Simulation summary

Q: What does r²SCAN give for orthorhombic Sc5Ni4Ge6 (Immm)?
A: The avg. Im ε_inter for λ from 800 to 2500 nm is 26.

Task: estimate the r²SCAN result for tetragonal YCu4P3 (P4/mmm).
Answer: avg. Im ε_inter for λ from 800 to 2500 nm 19

Q: What does r²SCAN give for tetragonal V5Mo2Ir (I4/mmm)?
A: The avg. Im ε_inter for λ from 800 to 2500 nm is 54.

Q: What does r²SCAN give for orthorhombic WRuRhPt (Pmmm)?
A: The avg. Im ε_inter for λ from 800 to 2500 nm is 56.

Q: What does r²SCAN give for hexagonal ScNi3Ge2 (P6/mmm)?
A: The avg. Im ε_inter for λ from 800 to 2500 nm is 27.

Q: What does r²SCAN give for orthorhombic AgPd3O6 (Cmmm)?
A: The avg. Im ε_inter for λ from 800 to 2500 nm is 6.2.

Q: What does r²SCAN give for tetragonal Pd5Zn2In (I4/mmm)?
A: The avg. Im ε_inter for λ from 800 to 2500 nm is 34.

Q: What does r²SCAN give for orthorhombic CaRh2B2 (Fddd)?
A: The avg. Im ε_inter for λ from 800 to 2500 nm is 25.

Q: What does r²SCAN give for tetragonal Ca2MgGa3Al4 (P-4m2)?
A: The avg. Im ε_inter for λ from 800 to 2500 nm is 27.

Task: estimate the r²SCAN result for orthorhombic Zr2CuGe4 (Cmcm).
Answer: avg. Im ε_inter for λ from 800 to 2500 nm 36

Task: estimate the r²SCAN result for Y2VRu3 (P63/mmc).
Answer: avg. Im ε_inter for λ from 800 to 2500 nm 62

Q: What does r²SCAN give for tetragonal CaScHfIr2 (I-4m2)?
A: The avg. Im ε_inter for λ from 800 to 2500 nm is 21.

Q: What does r²SCAN give for Y6BiP3Se2 (C2/m)?
A: The avg. Im ε_inter for λ from 800 to 2500 nm is 3.0.

Task: estimate the r²SCAN result for Sr3Ga3Al2 (Cmcm).
Answer: avg. Im ε_inter for λ from 800 to 2500 nm 23

Task: estimate the r²SCAN result for tetragonal Co2PdGe2 (P4/mbm).
Answer: avg. Im ε_inter for λ from 800 to 2500 nm 27

Task: estimate the r²SCAN result for tetragonal RhIr (P4/mmm).
Answer: avg. Im ε_inter for λ from 800 to 2500 nm 60

Q: What does r²SCAN give for hexagonal Nb2Fe3Ir (P6_3/mmc)?
A: The avg. Im ε_inter for λ from 800 to 2500 nm is 69.

Q: What does r²SCAN give for orthorhombic HfZr2O (Pnna)?
A: The avg. Im ε_inter for λ from 800 to 2500 nm is 27.

Task: estimate the r²SCAN result for orthorhombic NbRhGe (Pnma).
Answer: avg. Im ε_inter for λ from 800 to 2500 nm 43

Task: estimate the r²SCAN result for tetragonal CaRuGe (P4/nmm).
Answer: avg. Im ε_inter for λ from 800 to 2500 nm 21

Task: estimate the r²SCAN result for monoclinic Co2Ni2Rh (C2/m).
Answer: avg. Im ε_inter for λ from 800 to 2500 nm 57

Task: estimate the r²SCAN result for BaGa2AlGe (Imm2).
Answer: avg. Im ε_inter for λ from 800 to 2500 nm 32

Q: What does r²SCAN give for orthorhombic V2Rh5Ir (Amm2)?
A: The avg. Im ε_inter for λ from 800 to 2500 nm is 49.

Q: What does r²SCAN give for tetragonal Sr2FeO3S (P4/nmm)?
A: The avg. Im ε_inter for λ from 800 to 2500 nm is 4.1.

Q: What does r²SCAN give for CaAu11Ge (C2/m)?
A: The avg. Im ε_inter for λ from 800 to 2500 nm is 47.

Task: estimate the r²SCAN result for Ti5NbCo4 (P4/mmm).
Answer: avg. Im ε_inter for λ from 800 to 2500 nm 35

Q: What does r2SCAN+rVV10 give for monoclinic Y6As5Te (C2/m)?
A: The avg. Im ε_inter for λ from 800 to 2500 nm is 0.32.

Q: What does r2SCAN+rVV10 give for monoclinic Hf2TaTe6 (C2/m)?
A: The avg. Im ε_inter for λ from 800 to 2500 nm is 13.

Task: estimate the r²SCAN result for hexagonal AuZn3 (P6_3/mmc).
Answer: avg. Im ε_inter for λ from 800 to 2500 nm 15

Q: What does r²SCAN give for orthorhombic Sc2InAl (Pmmm)?
A: The avg. Im ε_inter for λ from 800 to 2500 nm is 29.

Q: What does r²SCAN give for tetragonal Rh2PtSb (P4/mmm)?
A: The avg. Im ε_inter for λ from 800 to 2500 nm is 24.

Q: What does r²SCAN give for orthorhombic Mg3Zn13 (Amm2)?
A: The avg. Im ε_inter for λ from 800 to 2500 nm is 74.